Computed values

Crystal & Symmetry & Case & Method & Remark & Result \\
\hline
w-AlN & - & interstitial boron atom & hybrid DFT (HSE06) & a lower state may be missing; this method missed its lab check & most positive thermodynamically stable charge state 3 e; lowest stable charge state -3 e \\
alpha-N$_{4}$Si$_{3}$ & - & substitutional lead impurity at the silicon site, 6c Wyckoff site, 4 N neighbors, mean distance 1.74 Å & hybrid DFT (HSE06) & a further charge may be stable & most positive thermodynamically stable charge state 0.00 e; lowest stable charge state -2 e \\
3C-CSi & F$\bar{4}$3m & substitutional molybdenum impurity at the silicon site & r2SCAN with HSE06 band edges & - & most positive thermodynamically stable charge state 2 e; lowest stable charge state 0.00 e \\
m-HfO$_{2}$ & - & substitutional rhodium impurity at the hafnium site & r2SCAN with HSE06 band edges & a lower state may be missing; a charge may not be stable; the carriers may be the host's own; a further charge may be stable & most positive thermodynamically stable charge state 3 e \\
tetragonal perovskite O$_{3}$PbTi & - & substitutional niobium impurity at the titanium site & DD-RSH-CAM & a further charge may be stable; this method missed its lab check & most positive thermodynamically stable charge state 1 e; lowest stable charge state 0.00 e \\
As$_{2}$Se$_{3}$ & C2/m & substitutional chlorine impurity at the selenium site, 4i Wyckoff site, 3 As neighbours, mean distance 2.62 Å & r2SCAN+rVV10 with HSE06 band edges & this method missed its lab check & most positive thermodynamically stable charge state 1 e; lowest stable charge state -1 e \\
HfO$_{4}$Zr & P$\bar{1}$ & substitutional arsenic impurity at the hafnium site, ordered alloy & DD-RSH-CAM & this method missed its lab check & most positive thermodynamically stable charge state 1 e; lowest stable charge state -1 e \\
2H-MoTe$_{2}$ & P6$_{3}$/mmc & substitutional zirconium impurity at the molybdenum site & DD-RSH-CAM & - & most positive thermodynamically stable charge state 0.00 e; lowest stable charge state -2 e \\
In3AlAs4 & P-43m & interstitial P, an ordered alloy & DD-RSH-CAM & a lower state may be missing; a charge may not be stable; a further charge may be stable; this method missed its lab check & most positive thermodynamically stable charge state 3 e \\
alpha-O$_{2}$Te & P4$_{1}$2$_{1}$2 & substitutional indium impurity at the tellurium site & r2SCAN with HSE06 band edges & a further charge may be stable & most positive thermodynamically stable charge state -1 e; lowest stable charge state -3 e \\
monoclinic ZrO2 & P21/c & Ni on Zr's site & r2SCAN with HSE06 band edges & a further charge may be stable; this method missed its lab check & most positive thermodynamically stable charge state 2 e; lowest stable charge state -3 e \\
alpha-Ga$_{2}$O$_{3}$ & R$\bar{3}$c & substitutional lead impurity at the gallium site & DD-RSH-CAM & a further charge may be stable; this method missed its lab check & most positive thermodynamically stable charge state 1 e; lowest stable charge state -1 e \\
BN & F-43m & W on B's site & r2SCAN with HSE06 band edges & a charge may not be stable & most positive thermodynamically stable charge state 3 e; lowest stable charge state -1 e \\
cubic O$_{3}$Y$_{2}$ & - & interstitial fluorine atom & r2SCAN with HSE06 band edges & a lower state may be missing; the guest may have taken a host atom's site; a further charge may be stable & most positive thermodynamically stable charge state 1 e \\
cubic SeZn & - & substitutional silver impurity at the zinc site & r2SCAN with HSE06 band edges & a further charge may be stable; this method missed its lab check & most positive thermodynamically stable charge state 0.00 e; lowest stable charge state -1 e \\
zincblende BP & F$\bar{4}$3m & substitutional hydrogen impurity at the phosphorus site & hybrid DFT (HSE06) & a charge may not be stable & most positive thermodynamically stable charge state 2 e \\
Al$_{7}$InN$_{8}$ & Cm & substitutional manganese impurity at the aluminum site, ordered alloy, Wyckoff position 4b, coordinated by 4 N at an average distance of 1.90 Å & r2SCAN with HSE06 band edges & this method missed its lab check & most positive thermodynamically stable charge state 2 e; lowest stable charge state -1 e \\
zincblende GeSi & - & substitutional fluorine impurity at the germanium site & DD-RSH-CAM & - & most positive thermodynamically stable charge state 1 e; lowest stable charge state -1 e \\
2H-MoS2 & P63/mmc & Ti on Mo's site & r2SCAN+rVV10 with HSE06 band edges & this method missed its lab check & most positive thermodynamically stable charge state 0.00 e; lowest stable charge state -2 e \\
Al_W point defect in suspended monolayer 2H-WS$_{2}$ & - & - & hybrid DFT (HSE06) & a charge is only barely stable & maximum stable defect charge q$_{max}$ 1 e; most negative stable charge state -2 e \\
cuprite Cu$_{2}$O & - & substitutional tungsten impurity at the copper site & r2SCAN with HSE06 band edges & - & most positive thermodynamically stable charge state 1 e; lowest stable charge state -1 e \\
CN$_{4}$Si$_{2}$ & Aea2 & substitutional oxygen impurity at the nitrogen site, 8b site, CN = 1 (C), d$_{avg}$ = 1.21 Å & DD-RSH-CAM & a further charge may be stable; this method missed its lab check & most positive thermodynamically stable charge state 1 e; lowest stable charge state -1 e \\
wurtzite GaN & P6$_{3}$mc & substitutional barium impurity at the gallium site & DD-RSH-CAM & this method missed its lab check & most positive thermodynamically stable charge state 1 e; lowest stable charge state -1 e \\
Cl_S in free-standing monolayer 1T-PtS$_{2}$ & - & - & dielectric-dependent range-separated hybrid r2SCAN & - & maximum stable defect charge q$_{max}$ 1 e; most negative stable charge state -1 e \\